1. KNaSe in Pnma: HSE06 computed band gap 3.11 eV
2. Cu2O2(SO4) in C2/c: r2SCAN net magnetic moment 0.22 μB per atom
3. Na5Co2F12 in P1: PBE+U computed least direct gap 0.67 eV
4. VO(PO4) in P4/nmm: r2SCAN+rVV10 bulk modulus 79 GPa
5. Na2NbPdAs2 in Pccm: r2SCAN volume 20.7 Å³ per atom
6. CsRbAu2 in I41/amd: PBE computed least direct gap 2.25 eV
7. Ag2MnO2 in C2/m: HSE06 formation energy -0.98 eV per atom
8. Hf5FeTe2 in I4/mcm: r2SCAN+rVV10 net magnetic moment 0.29 μB per atom
9. Cu2IO6 in C2: r2SCAN+rVV10 density 6.08 g/cm³, energy above competing phases 38 meV/atom, cohesive energy 3.45 eV/atom
10. MgPd2Cd in P4/mmm, no spin: r2SCAN density 8.92 g/cm³, cohesive energy 3.34 eV/atom, states at Fermi level 0.24 per eV per atom
11. CrNbVO6 in Pc: r2SCAN+U density 5.10 g/cm³, energy above competing phases 5 meV/atom
12. Ca2ZrTiO6 in R3: r2SCAN net magnetic moment 0.00 μB per atom
13. CuMn2F6 in P2_1/c: r2SCAN+U density 4.26 g/cm³, energy above competing phases 15 meV/atom
14. Mn3Be2N in C2/m: r2SCAN+rVV10 density 5.12 g/cm³, cohesive energy 4.16 eV/atom, states at Fermi level 0.369 per eV per atom
15. NaSrFeF6 in P2_12_12_1: r2SCAN computed least direct gap 4.32 eV
16. AgAuP3 in C2/m: r2SCAN density 6.76 g/cm³, energy above competing phases 0 meV/atom, cohesive energy 3.40 eV/atom